Ti5ON4 [Immm], wavelength: 633, thickness: 10 | r2SCAN meta-GGA | yellowness b*: 17 | chroma C*: 17 | share of sunlight that a flat surface absorbs: 20 % | transmittance of daylight through a film 10 nm thick: 57 % | width of the hyperbolic range of photon energy: 0.00 eV | contrast of the reflectance between polarisations at 633 nm: 0 points
YTaGe [P4/nmm], wavelength: 800, thickness: 10 | r2SCAN+rVV10 | yellowness b*: -1 | chroma C*: 3 | share of sunlight that a flat surface absorbs: 51 % | transmittance of daylight through a film 10 nm thick: 26 % | width of the hyperbolic range of photon energy: 0.00 eV | contrast of the reflectance between polarisations at 800 nm: 6 points